DFT results

trigonal SrSnTeO$_{6}$ (space group P312), gap: HSE06, wavelength: 1550, height: 310 by MPB, on r²SCAN with the gap of HSE06 => minimum pitch between two waveguides at 1550 nm 3329 nm
wurtzite MgSe (space group P63mc) by MPB, on r²SCAN+rVV10 with the gap of HSE06 => minimum pitch between two waveguides at 1550 nm 2250 nm